formula; symmetry; method; result; experiment
Ta2O3BrCl3; C2/m; r²SCAN; electronic permittivity 3.82; -
hexagonal GaS; -; r²SCAN; "electronic permittivity 5.55; lowest optical vibration at Γ 16 cm⁻¹; highest vibration at Γ, with the longitudinal shift 362 cm⁻¹; mean frequency of the polar vibrations 294 cm⁻¹"; electronic permittivity = 6.7 (hexagonal, in the basal plane)
iridarsenite (IrAs2); P21/c; r²SCAN; "electronic permittivity 18.21; lowest optical vibration 105 cm⁻¹; highest vibration at Γ, with the longitudinal shift 318 cm⁻¹; largest principal refractive index 4.42; mean Born charge of Ir -5.08 e"; -
Bi₂LaKO₆; No. 146; r²SCAN; "electronic permittivity 7.31; lowest optical vibration at Γ 109 cm⁻¹; highest vibration at Γ, with the longitudinal shift 542 cm⁻¹; mean frequency of the polar vibrations 173 cm⁻¹"; -
MgS₂C₂N₂; No. 12; LDA; "electronic permittivity 3.93; lowest optical vibration at Γ 49 cm⁻¹; highest vibration at Γ, with the longitudinal shift 2104 cm⁻¹; total width of the hyperbolic ranges 172 cm⁻¹; lowest polar vibration 218 cm⁻¹"; -
PbTl₂SiTe₄; No. 121; r²SCAN; electronic permittivity 11.82; -
BaCu4S3; Cmcm; r²SCAN; "electronic permittivity 9.18; lowest optical vibration at Γ -19 cm⁻¹; highest vibration at Γ, with the longitudinal shift 321 cm⁻¹"; -
NaIOF₄; No. 79; r²SCAN; "electronic permittivity 1.84; lowest optical vibration at Γ -25 cm⁻¹; highest vibration at Γ, with the longitudinal shift 964 cm⁻¹"; -